First-principles data

According to TPSS, Zr2LaNaO6 (P4/mmm) (remark: doubtful: it includes the strain energy of another functional's geometry) has a heat of formation of -3.22 eV per atom.
At the PBE+D3(BJ) level, cubic La2O3 (Ia-3) (remark: doubtful: it includes the strain energy of another functional's geometry) shows a heat of formation of -3.42 eV per atom. In experiments on La2O3 (hexagonal, P-3m1), the formation enthalpy is -428.7 kcal/mol (298.15 K).
At the DFT (PBE) level, Mn2V2GeSi (P4mm) (remark: not the ground state; doubtful: it includes the strain energy of another functional's geometry) shows a heat of formation of -0.23 eV per atom.
According to DFT (PBEsol), PZT 50/50 (I4/m) has a heat of formation of -2.45 eV per atom.
According to r2SCAN+rVV10, Pt3NiGeSi3 (Pm) (remark: doubtful: it includes the strain energy of another functional's geometry) has a heat of formation of -0.58 eV per atom.
At the WC level, a 2D sheet of HgPbBr4 shows a heat of formation of -0.88 eV per atom.
At the DFT (PBE) level, NiPd3Sb12 (R-3) shows a heat of formation of -0.23 eV per atom.
At the SCAN level, Pd2BaPSb (P4mm) shows a heat of formation of -0.81 eV per atom.
According to WC, α-magnesium antimonide has a heat of formation of -0.40 eV per atom. When it is measured, the formation enthalpy is -68.1 kcal/mol.
At the rSCAN level, CdIn2Te4 (Ama2) (remark: doubtful: it includes the strain energy of another functional's geometry) shows a heat of formation of -0.48 eV per atom.
According to DFT (PBEsol), AlNbO4 (P-4m2) has a heat of formation of -2.77 eV per atom.
At the r2SCAN+rVV10 level, Hf3S5Se (P3m1) shows a heat of formation of -1.83 eV per atom.